Zn/Ta co-substituted wurtzite AlN with cation-site fractions of 16.7% Zn and 8.33% Ta, stress-free, one quasi-random Al36Zn8Ta4N48 cell, lowest unconstrained path found for polarization reversal in 48 formula units | LDA (remark: not checked against measurements) | polarization reversal barrier 81.8 meV per formula unit
Pca2₁ Hf0.5Zr0.5O2 with 6.25% Gd on cation sites, compensated by vacancies on 1.56% of O sites, (111) film at +2% biaxial strain, one quasi-random Hf15Zr15Gd2O63 cell, uniform polarization reversal through the tetragonal structure | r2SCAN (remark: not checked against measurements; the tetragonal structure is distorted) | polarization reversal barrier 30.7 meV per formula unit | E_reversed − E_initial (dopants fixed in place) 14.2 meV per formula unit | c-axis spontaneous polarization, half the polarization change on switching 40.7 μC cm⁻²
ZrO2:(Gd,Ta) in the polar Pca2₁ phase, on 12.5% and 12.5% of cation sites respectively, stress-free, one quasi-random Zr24Gd4Ta4O64 cell, uniform polarization reversal through the tetragonal structure | r2SCAN+rVV10 (remark: not checked against measurements) | polarization reversal barrier 26.3 meV per formula unit | E_reversed − E_initial (dopants fixed in place) -2.6 meV per formula unit | c-axis spontaneous polarization, half the polarization change on switching 52.0 μC cm⁻²
Zr-doped polar orthorhombic (Pca2_1) HfO2 with Zr on 50% of cation sites, the dopants filling adjacent cation planes normal to the polar phase's c axis in turn, stress-free, Hf16Zr16O64 cell, uniform polarization reversal with the polar and spacer layers swapping roles | HSE06 on r2SCAN+rVV10 geometries (remark: not checked against measurements; may be too low, as this method's own top may lie elsewhere; another path to the same state is lower) | polarization reversal barrier 47.5 meV per formula unit
wurtzite AlN with 8.33% Sc on the cation sublattice, (0001) film at -3% biaxial strain, one quasi-random Al44Sc4N48 cell, lowest unconstrained path found for polarization reversal in 48 formula units | PBEsol (remark: not checked against measurements) | polarization reversal barrier 90.2 meV per formula unit
Hf0.5Zr0.5O2:(In,Ta) in the polar Pca2₁ phase, on 12.5% and 12.5% of cation sites respectively, stress-free, one quasi-random Hf12Zr12In4Ta4O64 cell, uniform polarization reversal with oxygen crossing the cation planes, through Pbcm | LDA (remark: not checked against measurements) | polarization reversal barrier 137.8 meV per formula unit | E_reversed − E_initial (dopants fixed in place) 1.2 meV per formula unit | c-axis spontaneous polarization, half the polarization change on switching 67.5 μC cm⁻²
wurtzite Al0.67Sc0.33N with 8.33% La on the cation sublattice, (0001) film at 0% biaxial strain, one quasi-random Al28Sc16La4N48 cell, lowest unconstrained path found for polarization reversal in 48 formula units | PBEsol (remark: not checked against measurements) | polarization reversal barrier 58.2 meV per formula unit
Pca2₁ ZrO2 with 3.12% Sr on cation sites, compensated by vacancies on 1.56% of O sites, stress-free, one quasi-random Zr31SrO63 cell, uniform polarization reversal through the tetragonal structure | LDA (remark: not checked against measurements) | polarization reversal barrier 33.3 meV per formula unit | E_reversed − E_initial (dopants fixed in place) 23.3 meV per formula unit | c-axis spontaneous polarization, half the polarization change on switching 50.3 μC cm⁻²